Simulation summary

gaseous SbH2Et, name: ethyldihydridoantimony / ωB97M-V//ωB97X-D3(BJ) / E(cation//cation) − E(cation//neutral): -0.47 eV
gaseous AlF3(thf), name: trifluoro(tetrahydrofuran)aluminium / ωB97M-V//ωB97X-D3(BJ) / negative of the cation's reorganisation energy from the neutral geometry (cation fragments into a loose complex): -1.07 eV
gaseous Rh(C5Me5), name: (pentamethylcyclopentadienyl)rhodium / ωB97M-V//ωB97X-D3(BJ) / E(cation//cation) − E(cation//neutral): -0.23 eV / energy change on structural relaxation of the anion after vertical electron attachment: -0.03 eV
gaseous TiCl3, name: titanium trichloride / ωB97M-V//ωB97X-D3(BJ) / E(cation//cation) − E(cation//neutral): -0.29 eV / energy change on structural relaxation of the anion after vertical electron attachment: -0.47 eV
gaseous GeH2(OMe), name: dihydrido(methoxo)germanium / ωB97M-V//ωB97X-D3(BJ) / E(cation//cation) − E(cation//neutral): -1.07 eV / energy change on structural relaxation of the anion after vertical electron attachment: -0.76 eV
gaseous Rh(thd), name: (2,2,6,6-tetramethyl-3,5-heptanedionato)rhodium / ωB97M-V//ωB97X-D3(BJ) (remark: a ground state's spin is unsure; spin-contaminated) / E(cation//cation) − E(cation//neutral): -0.15 eV / energy change on structural relaxation of the anion after vertical electron attachment: -0.20 eV
gaseous SiH2(OEt)2, name: diethoxysilane / ωB97M-V//ωB97X-D3(BJ) / E(cation//cation) − E(cation//neutral): -0.62 eV
gaseous FeBr(CO)3, name: bromotricarbonyliron / ωB97M-V//ωB97X-D3(BJ) (remark: a ground state's spin is unsure) / E(cation//cation) − E(cation//neutral): -0.87 eV
gaseous TaCl2Br2, name: dibromodichlorotantalum / ωB97M-V//ωB97X-D3(BJ) / E(cation//cation) − E(cation//neutral): -0.40 eV / energy change on structural relaxation of the anion after vertical electron attachment: -0.28 eV
gaseous RhH(chd), name: (1,3-cyclohexadiene)hydridorhodium / ωB97M-V//ωB97X-D3(BJ) / E(cation//rearranged cation) − E(cation//neutral): -1.07 eV / energy change on structural relaxation of the anion after vertical electron attachment: -0.31 eV
gaseous ZnEt2(thf), name: diethyl(tetrahydrofuran)zinc / ωB97M-V//ωB97X-D3(BJ) / E(cation//cation) − E(cation//neutral): -0.85 eV
gaseous AlCl2Br, name: bromodichloroaluminium / ωB97M-V//ωB97X-D3(BJ) / E(cation//cation) − E(cation//neutral): -0.45 eV / energy change on structural relaxation of the anion after vertical electron attachment: -1.18 eV
gaseous SiMe2(OEt), name: ethoxodimethylsilicon / ωB97M-V//ωB97X-D3(BJ) / E(cation//cation) − E(cation//neutral): -1.26 eV / energy change on structural relaxation of the anion after vertical electron attachment: -0.62 eV
gaseous SnH2(NMe3), name: dihydrido(trimethylamine)tin / ωB97M-V//ωB97X-D3(BJ) / E(cation//cation) − E(cation//neutral): -0.50 eV
gaseous Al(tBu), name: (tert-butyl)aluminium / ωB97M-V//ωB97X-D3(BJ) / E(cation//cation) − E(cation//neutral): -0.27 eV
gaseous Rh(CO)(NO), name: carbonyl(nitrosyl)rhodium / ωB97M-V//ωB97X-D3(BJ) / E(cation//cation) − E(cation//neutral): -0.33 eV